monoclinic hafnium(IV) oxide (space group P21/c), Pd(Hf), charge +1, spin 1/2, about C1 symmetry, nucleus: Hf with 7 O at 2.04 to 2.32 Å, 2.32 Å from the atom with the most spin by DFT-HSE06 => N↑ − N↓ in the atom's Voronoi cell -0.010 electrons, integrated p spin density inside the atomic PAW sphere -0.001 electrons, atomic d spin population ρd (PAW sphere) -0.009 electrons
interstitial-type O defect near the boundary of non-crystalline HfO2 on non-crystalline In3GaZn2O8, 4.3 Å deep in amorphous In3GaZn2O8 measured from interface 2, +2 state with 1 In and 2 O neighbours, -2 state with 3 In and 1 Zn neighbours by HISS (remark: one site in one model; a metastable level in HSE06; not converged with the cell's size; its depth differs with its charge; the same calculation in HSE06 missed its lab check) => Fermi level above the amorphous In3GaZn2O8 VBM at which charge states +2 and +1 have equal formation energy 1.53 eV
m-zirconium(IV) oxide, C(O)-Y(Zr) associate, charge +2, spin 1/2, on the O site with 3 Zr at a mean 2.09 Å, about C1 symmetry, nucleus: Y with 6 O at 2.15 to 2.30 Å and 1 C at 2.67 Å, part of the defect, 2.67 Å from the atom with the most spin by PBEsol on HSE06 geometries => N↑ − N↓ in the atom's Voronoi cell 0.001 electrons
(001)-oriented polar orthorhombic ZrO2 (space group Pca2_1) between short-circuited (110)-oriented molybdenum electrodes, 8 cation planes thick, bcc Mo strained to fit the film, abrupt single-domain model, polarization counted from cubic fluorite, with 1/2 O removed and 1/2 F added for each outermost cation at its top interface, polarized away from the top interface by RPBE on r2SCAN+rVV10 geometries (remark: the same calculation in HSE06 missed its lab check) => conduction-band offset from the electrode Fermi level (P away from the interface) 1.22 eV, conduction-band offset from the electrode Fermi level (P toward the interface) 1.26 eV, φBp at the interface where P points from the electrode into the film 2.73 eV, depth of the valence-band maximum below the electrode Fermi level (P toward the interface) 2.70 eV
boron incorporated substitutionally at one lattice site 2.0 Å into ferromagnetic nickel from its (111) surface by RPBE on rescaled rev-vdW-DF2 geometries (remark: the same calculation in rev-vdW-DF2 missed its lab check on pure metals) => reaction energy for substituting B for Ni, consuming BH3(g) and releasing 3/2 H2(g) and ferromagnetic Ni(s) -0.18 eV, solute segregation energy (zero at the corresponding site 4.0 Å deep, negative where this site is more stable) -0.16 eV
reaction Ni(tmeda)Cl2* → Ni(tmeda)Cl* + Cl* on Al/Ni-terminated NiAl(110) precovered with 21.9 Ni per nm², 1.64 nm² cell, tmeda: tetramethylethylenediamine by harmonic transition-state theory on RPBE//rev-vdW-DF2 (remark: may include the slab's own magnetism; the program warned about an electronic state; an adsorbed state may be short-lived; may be too fast, as any rise to the separated fragments isn't counted; may be bound too weakly, as this method favours another spin; further bonds break past the saddle) => log10(kf/s⁻¹) at 200 °C 12.0, log10(kf/s⁻¹) at 300 °C 12.1, log10(kf/s⁻¹) at 400 °C 12.2
elementary step *SiHCl → *SiCl + *H on tetragonal-phase MoSi2(110) with mixed Mo/Si termination by harmonic transition-state theory on optB88-vdW//rev-vdW-DF2 (remark: the same calculation in rev-vdW-DF2 missed its lab check on barriers; no saddle was found on the path) => log10(kf/s⁻¹) at 200 °C 13.0, log10(kf/s⁻¹) at 300 °C 13.1, log10(kf/s⁻¹) at 400 °C 13.1, log10 of the reverse rate constant in s⁻¹ at 300 °C, per site at unit coverages 12.4
c-boron nitride, C(N), M_tot = 0 μ_B at q = +1, M_tot = 1 μ_B at q = 0 by r2SCAN + one-dimensional multiphonon theory with HSE06 coupling (remark: one charge would lose its carrier to a band; such values missed their lab check badly, and real capture can be far faster) => direct multiphonon hole capture cross-section at 300 K, charge state 0 8e-17 cm²
cleavage of the B-N bond of the cluster B(NH2)(OH)-NHB(NH2)2 (BN model) by water with H3PO4 participating, in aqueous media, 3 extra explicit H2O, [etchant] = 1 M, associative pathway by LC-ωPBE-D3(BJ)/SMD//B3LYP-D4 (remark: this method missed its lab check) => ΔG of the product complex vs. separated reactants (25 °C) -64.1 kJ mol⁻¹
alpha-cristobalite SiO2 (101) surface carrying 4.9 × 10¹⁴ single silanols/cm², band of the O-H stretch of weakly hydrogen-bonded OH bonded to Si (the higher in wavenumber of 2 such; 2 modes per cell) at the reacting site after the step Sn-O-H* + HfCl4 → Sn-O-HfCl3* + HCl (earlier: SnCl4 binds at O-H and loses Cl as HCl, then H2O replaces the grafted group's Cl with OH, releasing HCl (three times)), computational cell 1.6 nm² in area by r2SCAN+rVV10 (remark: such values missed their lab check in r2SCAN+rVV10; the product may have lower forms; rough for a hydrogen-bonded group) => Morse estimate of the anharmonic vibrational wave number 3570 cm-1
Si-terminated HfSi(210) slab with SiFI3 adsorbed (bulk axes b < c < a) by detailed balance with unit sticking on r2SCAN+rVV10//rev-vdW-DF2 (remark: the same calculation in rev-vdW-DF2 missed its lab check on binding energies; an adsorbate has partly split; some starts fell apart, so it may be short-lived) => log10 k_des(200 °C) in s⁻¹ -10.8, log10 k_des(300 °C) in s⁻¹ -6.1, log10 k_des(400 °C) in s⁻¹ -2.8
O_i defect in amorphous In-Ga-Zn oxide, cation ratio In:Ga:Zn = 2:1:2, at a site where it rests at charge 0 as a peroxide ion, with O bonded to Ga at 1.97 Å, In at 2.24 Å, and O bonded to Zn at 1.98 Å, Zn at 2.00 Å, Zn at 2.43 Å by DFT-HSE06 (remark: a learned potential made the glass; not checked against measurements, and a related check on crystals missed; a single hole may be bound too weakly; one site in one model; a lower form exists; includes a lasting rearrangement of the glass) => effective U parameter (correlation energy) -0.86 eV